| Formula | Space group | Functional | Remark | Bulk elastic modulus [GPa] |
|---|---|---|---|---|
| orthorhombic GaLuTe₃ | No. 36 | HSE06+D3(BJ) | - | 32 |
| InSiP | R3m | PET-MAD-S 1.6 (machine-learned potential) | - | 70 |
| CaAuO2 | C2/m | GGA-PBEsol | - | 103 |
| tetragonal Al₃GaLa | No. 107 | HSE | - | 75 |
| Li5Zn4 | P-3m1 | MACE-MPA-0 (machine-learned potential) | - | 37 |
| tetragonal LiNa₂PO₄ | No. 121 | MACE-MPA-0 (machine-learned potential) | - | 59 |
| Si3CO8 | C2 | SevenNet-0 (machine-learned potential) | - | 57 |
| cubic Cd₃MnTe₄ | No. 215 | GGA-PBEsol | not the ground state | 42 |
| orthorhombic Ti₂ZrTaN₄ | No. 25 | GGA-PBEsol | - | 297 |
| Zr3S2Se2Te2 | P3m1 | rVV10 | - | 33 |
| hexagonal In₃Ti₄ | No. 191 | HSE | - | 108 |
| Mg2Cd3HgS6 | P3m1 | PET-OMat-S (machine-learned potential) | - | 53 |
| orthorhombic NiIrMo₂ | No. 25 | HISS | - | 325 |
| trigonal AlIn₂P₂As | No. 164 | PET-OMat-S (machine-learned potential) | - | 74 |
| cubic TaAu₃Se₄ | No. 215 | GGA-PBEsol | - | 35 |
| HfZr2Rh | P4/mmm | HSE | - | 129 |
| monoclinic SrGeAs₂O₈ | No. 12 | HSE | - | 71 |
| rhombohedral AlZnAsTe | No. 160 | GGA-PBEsol | - | 60 |
| tetragonal GaNiIr₂ | No. 123 | GGA-PBEsol | - | 277 |
| PdAuIn4 | P4/mmm | HSEsol | - | 91 |
| tetragonal Ru₃WTi₄ | No. 123 | MACE-MPA-0 (machine-learned potential) | - | 209 |
| cubic AlAgPtW | No. 216 | GGA-PBEsol | - | 206 |
| Ta3NbMn2 | Fmm2 | GGA-PBEsol | - | 221 |
| Ga3Al2AsP4 | Imm2 | GGA-PBEsol | - | 82 |
| tetragonal CuTiZr₂ | No. 123 | PET-OMAD-S (machine-learned potential) | - | 103 |
| trigonal ReVS₃Te | No. 156 | HSE06+D3(BJ) | - | 78 |
| tetragonal Ga₂BaSe₄ | No. 87 | MACE-MPA-0 (machine-learned potential) | - | 20 |
| tetragonal FeNb₂ | No. 140 | GGA-PBEsol | - | 213 |
| monoclinic Mg₂SnRb₂Te₄ | No. 12 | PET-OMAD-S (machine-learned potential) | - | 20 |
| ScInAlN3 | P-3m1 | GGA-PBEsol | - | 213 |
| orthorhombic HfSiGe₂O₈ | No. 65 | GGA-PBEsol | - | 233 |
| monoclinic Sn₂Hf₂Se₅S₃ | No. 8 | PET-OMat-S+D3(BJ) (machine-learned potential) | - | 36 |